Computed values

With SevenNet-0+D3(BJ) (machine-learned potential), we obtain for monoclinic Be2Sn2P3As [C2, #5] a VRH shear modulus G of 24.21 GPa, an E_Hill of 65.67 GPa, a Poisson's ratio νH in the Hill approximation of 0.356, a longitudinal sound speed in the polycrystalline material of 4.955 km/s, a vt (polycrystal) of 2.340 km/s and a θD from elastic constants of 289.4 K.
With DFT-r2SCAN, we obtain for Ba3SrCl8 [Pm-3m] a V/N of 31.8 Å^3/atom.
Calculations on trigonal Hf2SnPtS8 [P3m1, #156] with rVV10 (remark: without LO-TO splitting) yield a highest optical phonon frequency at Γ of 341 1/cm.
Calculations on monoclinic W2Re2TeSSe6 [Pm, #6] with rev-vdW-DF2 (remark: doubtful: the cell and its end members may not have kept one structure) yield a ΔE_mix vs. Pmn21 WReSSe3 and Pmn21 WReTeSe3 of 4.061 meV atom⁻¹.
Calculations on monoclinic Sr2SnS3 [C2/c, #15] with DFT-r2SCAN (remark: doubtful) yield a mh* (harmonic average over directions) of 0.562 mₑ.
With DFT-HSE06, we obtain for monoclinic In2TaNbO8 [P2, #3] (ε_biax = +0.75% in the (010) plane) a calculated Eg^dir of 5.117 eV.
With r2SCAN+D4, we obtain for tetragonal Ca2Zn3S4Se [I-4m2, #119] an electron band mass of 0.29 mₑ.
Calculations on orthorhombic In4GaSb5 [Imm2, #44] with vdW-DF3-opt2 (remark: doubtful: it includes the strain energy of another functional's geometry) yield a formation energy from the elements of -0.08 eV per atom.
With MACE-MPA-0 (machine-learned potential), we obtain for orthorhombic Sc3SeS2 [Immm, #71] (remark: without LO-TO splitting) a highest optical phonon frequency at Γ of 297 1/cm.
With DFT-PBEsol, we obtain for tetragonal Ti3Pd5 [P4/mmm, #123] (ε_biax = -1.6% in the (110) plane) a V/N of 14.7 Å^3/atom.
With PET-OMAD-S (machine-learned potential), we obtain for rhombohedral Hf2TiN2 [R-3m, #166] ([0001]–[1-100] shear strain: +1.12%) (remark: without LO-TO splitting) a highest optical phonon frequency at Γ of 570 1/cm.
Calculations on rhombohedral In3Ga3AlP7 [R3m, #160] with DFT-HSE06 yield a calculated bandgap of 1.71 eV.